Computed values

With DFT-r2SCAN, we obtain for a (100) slab of tetragonal LaCuIrGe<sub>2</sub> [I-4m2, no. 119] (8.3 Å slab) a density of electronic states g(E) within roughly 0.2 eV on either side of the Fermi level of 0.550 states/eV per atom. Calculations on a (110) slab of orthorhombic RuFeIr<sub>4</sub> [Pmmm, no. 47] (8.7 Å slab) with TASK yield a density of electronic states g(E) within roughly 0.2 eV on either side of the Fermi level of 0.998 states/eV per atom, a spin polarisation in the vicinity of the Fermi level of -9.33 % and a largest atomic spin magnetic moment of 3.394 μB. With SOGGA, we obtain for the (110) surface of HfZr4Zn [P4/mmm] (8.9 Å film) a density of electronic states g(E) within roughly 0.2 eV on either side of the Fermi level of 1.556 states/eV per atom. Calculations on a (100) slab of monoclinic Sr<sub>2</sub>Ag<sub>2</sub>In [C2/c, no. 15] (10.3 Å slab) with rev-vdW-DF2 yield a density of electronic states g(E) within roughly 0.2 eV on either side of the Fermi level of 0.618 states/eV per atom. With DFT-r2SCAN, we obtain for a thin film exposing the (100) face of AuGeTe<sub>4</sub> (thickness t ≈ 10 Å (ordered-cell indices), S substitution at the outermost Te sites) (remark: doubtful) a density of electronic states g(E) within roughly 0.2 eV on either side of the Fermi level of 0.413 states/eV per atom. With DFT-PBEsol, we obtain for tetragonal Mg<sub>3</sub>AuAg<sub>2</sub> [P4/mmm, no. 123] a density of electronic states g(E) within roughly 0.2 eV on either side of the Fermi level of 0.290 states/eV per atom, a Voigt–Reuss–Hill shear modulus of 35.35 GPa, an isotropic Young's modulus in the Voigt–Reuss–Hill (VRH) scheme of 92.23 GPa, an elastic stiffness constant C<sub>11</sub> of 100.3 GPa, an elastic stiffness constant C<sub>12</sub> of 61.77 GPa and an elastic stiffness constant C<sub>13</sub> of 71.63 GPa. Calculations on rhombohedral HfZr<sub>2</sub>MoC<sub>4</sub> [R3m, no. 160] with BLYP yield a density of electronic states g(E) within roughly 0.2 eV on either side of the Fermi level of 0.249 states/eV per atom. Calculations on the (100) surface of HfCuSiAs [P4/nmm] (3.6 Å film) with DFT-PBEsol yield a density of electronic states g(E) within roughly 0.2 eV on either side of the Fermi level of 0.506 states/eV per atom. With vdW-DF3-opt2, we obtain for a (10-10) slab of rhombohedral Sc<sub>3</sub>Pt<sub>4</sub>In [R-3m, no. 166] (6.6 Å slab) a density of electronic states g(E) within roughly 0.2 eV on either side of the Fermi level of 0.626 states/eV per atom. Calculations on a (100) slab of triclinic V<sub>3</sub>W<sub>3</sub>Mo [P-1, no. 2] (9.2 Å slab) with DFT-PBEsol yield a density of electronic states g(E) within roughly 0.2 eV on either side of the Fermi level of 0.774 states/eV per atom. Calculations on a (11-20) slab of hexagonal Nb<sub>4</sub>NiInC<sub>2</sub> [P-6m2, no. 187] (4.7 Å slab) with DFT-PBEsol (remark: doubtful) yield a density of electronic states g(E) within roughly 0.2 eV on either side of the Fermi level of 0.764 states/eV per atom. With DFT-HSE06, we obtain for trigonal YSc<sub>2</sub>S<sub>3</sub> [P-3m1, no. 164] a density of electronic states g(E) within roughly 0.2 eV on either side of the Fermi level of 0.426 states/eV per atom. With r2SCAN+SOC, we obtain for a (10-10) slab of hexagonal MgScGa [P6<sub>3</sub>/mmc, no. 194] (12.3 Å slab) (remark: doubtful) a density of electronic states g(E) within roughly 0.2 eV on either side of the Fermi level of 0.784 states/eV per atom. With DFT-r2SCAN, we obtain for a (001) slab of tetragonal Ta<sub>2</sub>Nb<sub>2</sub>Ru [I4/mmm, no. 139] (16.3 Å slab) a density of electronic states g(E) within roughly 0.2 eV on either side of the Fermi level of 1.159 states/eV per atom. With HSE12, we obtain for a (11-20) slab of trigonal Ni<sub>2</sub>Au<sub>3</sub>CuSn<sub>6</sub> [P-31m, no. 162] (10.7 Å slab) (remark: doubtful) a density of electronic states g(E) within roughly 0.2 eV on either side of the Fermi level of 0.381 states/eV per atom. With DFT-r2SCAN, we obtain for a (10-10) slab of rhombohedral Y<sub>4</sub>Ag<sub>2</sub>ZnAl [R-3m, no. 166] (4.4 Å slab) a density of electronic states g(E) within roughly 0.2 eV on either side of the Fermi level of 1.003 states/eV per atom. Calculations on the (100) surface of GdTe2 [P4/nmm] (6.6 Å film) with HISS (remark: doubtful) yield a density of electronic states g(E) within roughly 0.2 eV on either side of the Fermi level of 0.290 states/eV per atom. With N12, we obtain for cubic YRhSb [F-43m, no. 216] a density of electronic states g(E) within roughly 0.2 eV on either side of the Fermi level of 1.036 states/eV per atom, a Fermi-surface average of v<sub>F</sub> of 3.274 10⁵ m/s, a Voigt–Reuss–Hill shear modulus of 43.19 GPa, an isotropic Young's modulus in the Voigt–Reuss–Hill (VRH) scheme of 114.2 GPa, an elastic stiffness constant C<sub>11</sub> of 181.2 GPa and an elastic stiffness constant C<sub>12</sub> of 69.47 GPa. With DFT-r2SCAN, we obtain for a thin film exposing the (001) face of Nb<sub>3</sub>WMo<sub>2</sub> (roughly 14 Å in thickness, a {110} face of the cubic parent, outermost molybdenum substituted with silicon) a density of electronic states g(E) within roughly 0.2 eV on either side of the Fermi level of 0.728 states/eV per atom. Calculations on a (110) slab of cubic ScFeIrRh [F-43m, no. 216] (8.7 Å slab) with BLYP yield a density of electronic states g(E) within roughly 0.2 eV on either side of the Fermi level of 0.655 states/eV per atom, a spin polarisation in the vicinity of the Fermi level of -13.71 % and a largest atomic spin magnetic moment of 3.068 μB. Calculations on a (100) slab of monoclinic Mg<sub>2</sub>Pd<sub>2</sub>In<sub>3</sub> [C2/m, no. 12] (13.7 Å slab) with MS1 (remark: doubtful) yield a density of electronic states g(E) within roughly 0.2 eV on either side of the Fermi level of 0.464 states/eV per atom. Calculations on a (100) slab of monoclinic Fe<sub>7</sub>Ni<sub>3</sub> [C2/m, no. 12] (12.6 Å slab) with DFT-HSE06 yield a density of electronic states g(E) within roughly 0.2 eV on either side of the Fermi level of 0.356 states/eV per atom, a spin polarisation in the vicinity of the Fermi level of -39.08 % and a largest atomic spin magnetic moment of 3.369 μB. Calculations on a thin film exposing the (11-20) face of TiAuAl (thickness ≈ 11 Å, In substituted for the outermost Al) with DFT-HSE06 yield a density of electronic states g(E) within roughly 0.2 eV on either side of the Fermi level of 0.462 states/eV per atom. Calculations on orthorhombic V<sub>4</sub>Ni<sub>2</sub>P<sub>3</sub> [Amm2, no. 38] with DFT-PBEsol yield a density of electronic states g(E) within roughly 0.2 eV on either side of the Fermi level of 0.792 states/eV per atom, a Voigt–Reuss–Hill shear modulus of 108.7 GPa, an isotropic Young's modulus in the Voigt–Reuss–Hill (VRH) scheme of 282.3 GPa, a polycrystalline Poisson's ratio ν (Hill average) of 0.298, a speed of sound (longitudinal, polycrystalline) of 7.590 km/s and an aggregate shear-wave velocity V<sub>S</sub> of 4.070 km/s.